formula, case, theory, remark, result
C impurity atom in an interstitial site of the asymmetric 33.6° Σ33 (-2 -13 5)/(-3 -3 2) GB in bcc Mo, "site no. 2 of 76 in order of increasing energy from a machine-learning potential, 0.72 solutes per nm²", LAK + Landauer transport, the same calculation in r2SCAN missed its lab check on pure metals' clean boundaries, specific resistance added to the clean boundary's 0.028 fΩ m²; specific resistance 0.914 fΩ m²; mean electron reflection probability (incident from the (-2 -13 5) grain) 52.0 %; mean electron reflection probability (incident from the (-3 -3 2) grain) 51.5 %; Landauer conductance per area 0.5660 ×10¹⁵ S/m²
O-decorated asymmetric Σ75 (3 -4 0)/(2 -11 10) GB (52.2°) in fcc Rh, "energetically lowest configuration sampled, 3.69 solute atoms per square nanometre", LAK + Landauer transport, the same calculation in r2SCAN missed its lab check on pure metals' clean boundaries; the solute changed the boundary's structure; a lower structure may exist, specific resistance added to the clean boundary's 0.092 fΩ m²; specific resistance 0.494 fΩ m²; mean electron reflection probability (incident from the (3 -4 0) grain) 53.8 %; mean electron reflection probability (incident from the (2 -11 10) grain) 53.5 %; Landauer conductance per area 1.086 ×10¹⁵ S/m²
chlorine replacing aluminum at a Σ5 (310)[001] symmetrical tilt boundary in CsCl-structured RuAl, solute coverage 1.18 atoms/nm², PBEsol + Landauer transport, the same calculation in r2SCAN missed its lab check on pure metals' clean boundaries, specific resistance added to the clean boundary's 0.050 fΩ m²; specific resistance 2.28 fΩ m²; mean electron reflection probability 74.9 %; Landauer conductance per area 0.3283 ×10¹⁵ S/m²
O at the Σ7 (321)[-111] symmetric tilt grain boundary in bcc W, "interstitial, 1.06 solute atoms per nm²", r2SCAN + Landauer transport, this method missed its lab check on pure metals' clean boundaries; may not be converged, specific resistance added to the clean boundary's 0.1 fΩ m²; specific resistance 1.27 fΩ m²; mean electron reflection probability 51.4 %; Landauer conductance per area 0.4048 ×10¹⁵ S/m²
NiAl (CsCl-type) Σ7(321)[-111] STGB with S substituted for Al, solute coverage 1.09 atoms/nm², PBEsol + Landauer transport, the same calculation in r2SCAN missed its lab check on pure metals' clean boundaries; may not be converged, specific resistance added to the clean boundary's -0.020 fΩ m²; specific resistance 0.690 fΩ m²; mean electron reflection probability 42.0 %; Landauer conductance per area 0.6081 ×10¹⁵ S/m²
B-doped (11-21)[1-100] symmetric tilt grain boundary in hcp Ru, "interstitial solute, N/A = 4.77 nm⁻²", PBEsol + Landauer transport, the same calculation in r2SCAN missed its lab check on pure metals' clean boundaries; may not be converged, specific resistance added to the clean boundary's 0.249 fΩ m²; specific resistance 0.647 fΩ m²; mean electron reflection probability 50.3 %; Landauer conductance per area 0.7775 ×10¹⁵ S/m²
P impurity in the coherent twin boundary (Σ3 [1-10](111) symmetric tilt) of FCC Ir, "replacing Ir, 3.12 solute atoms per nm²", r2SCAN + Landauer transport, this method missed its lab check on pure metals' clean boundaries; may not be converged, specific resistance added to the clean boundary's 0.302 fΩ m²; specific resistance 0.400 fΩ m²; mean electron reflection probability 43.0 %; Landauer conductance per area 1.074 ×10¹⁵ S/m²
Ru-decorated Σ9 (221)[1-10] symmetric tilt grain boundary in fcc Cu, "replacing Cu, 2.61 solute atoms per nm²", PBEsol + Landauer transport, the same calculation in r2SCAN missed its lab check on pure metals' clean boundaries; the solute hardly binds there; the solute's site lies off the boundary plane; may not be converged, specific resistance added to the clean boundary's 0.364 fΩ m²; specific resistance 0.610 fΩ m²; mean electron reflection probability 41.0 %; Landauer conductance per area 0.6722 ×10¹⁵ S/m²